* ordered Sc₀.₅Al₀.₅N [R3m, #160], -0.5% [11̄00] uniaxial strain: PBEsol volume 12.3 Å³/atom